{"formula": "tetragonal zircon bismuth vanadium tetraoxide", "case": "uniaxial strain ∥ [100]: +0.8%", "xc": "hybrid DFT (HSE06)", "theoretical Eg (direct) [eV]": 3.915, "strain energy [meV/atom]": 0.428, "uniaxial stress (tension positive) [GPa]": 1.208}
{"formula": "HfV₂C₂", "sg": "R-3m", "xc": "hybrid DFT (HSE06)", "remark": "without LO-TO splitting", "ω_max(Γ) [1/cm]": 653}
{"formula": "Mg₂BeHgZn₂TeS₅", "sg": "P1", "xc": "DFT-PBEsol", "electron effective mass m* [m0]": 0.19}
{"formula": "NbZr₂TiN₄", "sg": "Pmm2", "xc": "DFT-PBEsol", "D(E) averaged from about 0.2 eV below to about 0.2 eV above EF [states/eV per atom]": 0.365, "Hill-averaged shear modulus GH [GPa]": 169.5, "Hill Young's modulus EH [GPa]": 424.8, "Voigt-Reuss-Hill Poisson ratio ν_VRH": 0.253, "longitudinal wave velocity of the polycrystalline aggregate [km/s]": 8.415, "vt (polycrystal) [km/s]": 4.839}